Computed values

[transition-state theory on HSE06-D3(BJ)//r2SCAN+rVV10] bare a-HfO2, tricarbonyl(trimethylenemethane)ruthenium adsorbed, 1.19 nm² surface unit cell (remark: not checked against measurements; one patch of a glass that a learned potential made; the adsorbed molecule has a nearly broken bond): Arrhenius activation energy of molecular desorption (250 °C) = 1.16 eV, log10 of the rate constant of molecular desorption in s⁻¹ (150 °C) = 4.7, log10 of the rate constant of molecular desorption in s⁻¹ (250 °C) = 7.4, log10 of the rate constant of molecular desorption in s⁻¹ (350 °C) = 9.1, log10 of the rate constant of molecular desorption in s⁻¹ (450 °C) = 10.4